First-principles data

Within HSE06 hybrid DFT, U3Si (I4/mmm) (started as C2/m) is found to have an electronic density of states near the Fermi level (within about 0.2 eV) of 1.109 states/eV per atom and an E − E(Fmmm) of 0.000 meV per atom.
Within HSEsol, V2NbGa2 (P4/mbm) is found to have an electronic density of states near the Fermi level (within about 0.2 eV) of 0.338 states/eV per atom.
Within PBEsol+SOC, La2Ga2In2O (I4/mmm) (remark: doubtful: the average over energy may be far from the value at the Fermi level itself, and can even change the other way) is found to have an electronic density of states near the Fermi level (within about 0.2 eV) of 0.638 states/eV per atom.
V5Se2S2 (C2/m) (biaxial ε∥ = +2.4%, (001) plane) was studied in r2SCAN meta-GGA, where its electronic density of states near the Fermi level (within about 0.2 eV) equals 0.675 states/eV per atom, its elastic strain energy equals 12.51 meV per atom and its mean in-plane stress (negative in compression) equals 5.251 GPa.
TiTa2Mo (P4/mmm) was studied in GGA-PBEsol, where its electronic density of states near the Fermi level (within about 0.2 eV) equals 1.358 states/eV per atom, its mean Fermi velocity ⟨vF⟩ equals 3.939 10⁵ m/s, its GH equals 37.07 GPa, its E_Hill equals 104.3 GPa, its E − E(Immm) equals 10.98 meV per atom and its Poisson's ratio (Voigt–Reuss–Hill average) equals 0.407.
WMnFeAl (F-43m) was studied in r2SCAN meta-GGA, where its electronic density of states near the Fermi level (within about 0.2 eV) equals 0.134 states/eV per atom, its GH equals 164.7 GPa, its E_Hill equals 409.5 GPa, its elastic tensor component C11 equals 478.2 GPa, its elastic tensor component C12 equals 160.0 GPa and its elastic tensor component C44 equals 168.5 GPa.
Co7Al (Fm-3m) was studied in WC, where its electronic density of states near the Fermi level (within about 0.2 eV) equals 1.298 states/eV per atom, its near-EF spin polarization equals -68.42 % and its largest on-site spin moment equals 1.645 Bohr magnetons.
PbPd6Bi (P4/mmm) was studied in BEEF-vdW (remark: doubtful: the k-mesh, or the interpolation on it, may be too coarse), where its electronic density of states near the Fermi level (within about 0.2 eV) equals 0.533 states/eV per atom.
FePd2Ag (P4/mmm) was studied in N12, where its electronic density of states near the Fermi level (within about 0.2 eV) equals 0.738 states/eV per atom, its mean Fermi velocity ⟨vF⟩ equals 4.177 10⁵ m/s, its near-EF spin polarization equals -65.00 %, its largest on-site spin moment equals 2.871 Bohr magnetons, its magnetocrystalline anisotropy energy (positive for an easy axis) equals -0.065 meV per atom and its MCA energy density (+ easy axis, − easy plane) equals -0.713 MJ/m³.
MnAgIn2Te4 (I-42m) (+3% (001) biaxial strain, out-of-plane dimension fixed) was studied in GGA-PBEsol, where its electronic density of states near the Fermi level (within about 0.2 eV) equals 0.382 states/eV per atom, its near-EF spin polarization equals -66.47 %, its largest on-site spin moment equals 4.074 Bohr magnetons, its elastic strain energy equals 14.09 meV per atom and its mean in-plane stress (negative in compression) equals 2.131 GPa.
Within HSE06 hybrid DFT, NbPtSTe3 (P3m1) is found to have an electronic density of states near the Fermi level (within about 0.2 eV) of 0.560 states/eV per atom.
Within r2SCAN meta-GGA, Ga4PBi3 (P-43m) (same cell size and shape as Ga4AsBi3) is found to have an electronic density of states near the Fermi level (within about 0.2 eV) of 0.054 states/eV per atom.